Crystal; System; Method; Remark; Binding energy against the free atom (positive if bound) [eV]
one adsorbed Mg atom on an Ru(0001) substrate; unreacted with the surface; PBEsol; the same calculation in r2SCAN+rVV10 missed its lab check; 2.60